formula & space group & case & functional & E$_{strain}$ [meV/atom] & uniaxial tensile stress (negative in compression) [GPa] \\
\hline
trigonal TlHgCsCl$_6$ & P312 & +3% strain along the [11-20] axis, no transverse cell relaxation & DFT (PBEsol) & 2.212 & 0.731 \\